Compound	System	Functional	Shortest Al-Al distance within the cluster [Å]	Shortest distance to a surface S atom [Å]	Net Bader charge on the cluster [e]	Net Hirshfeld spin moment on the cluster [μB]	Adhesion energy against the free cluster frozen in this shape (positive if bound) [eV]
a 3-atom Al cluster on monolayer 1T-SnS2	lowest heaped or upright form	r2SCAN+rVV10	2.58	2.28	3.89	0.0	4.73